Computed values

When NbNi in P-6m2, hexagonal is calculated with DFT-PBE, the density of states within about 0.2 eV of the Fermi level is 0.835 states/eV per atom and the mean Fermi velocity is 4.029 10⁵ m/s.

We ran DFT-PBE on InBP2 in R3m, rhombohedral and found that its volume is 18.5 Å³ per atom.

When HgZn3Te4 in P3m1, trigonal is calculated with DFT-PBE, the formation energy is -0.36 eV per atom.

When Sc2InGaSe6 in R3, rhombohedral (+3% biaxial strain parallel to (0001), zero out-of-plane strain) is calculated with DFT-HSE06, the theoretical band gap is 1.40 eV.

We ran Stillinger-Weber (force field) on HgZnTe2 in R3m, rhombohedral ((0001)-plane biaxial strain: -1.2%) (remark: without LO-TO splitting) and found that its highest zone-center phonon frequency is 268 cm⁻¹.

We ran DFT (LDA) on hexagonal tripotassium antimonide and found that its bulk modulus is 14 GPa.

When Pt2Pd3Ge2Sn3 in P3m1, trigonal is calculated with optB88-vdW, the density of states within about 0.2 eV of the Fermi level is 0.460 states/eV per atom.

When GaAl2P3 in Cc, monoclinic is calculated with DFT (LDA), the hole mass (harmonic mean over directions) is 0.288 m_e.